{"formula": "4H-CSi", "case": "N-P pair (N_C–P_C), lowest-energy configuration for each charge state", "xc": "HSE06", "remark": "the pair may not be bound; its two charges lie on unlike sites or axes; a charge isn't stable at this strain; not checked against measurements", "transition level above the valence band top at +2% biaxial strain in the (001) plane (+2/+1) [eV]": 2.505}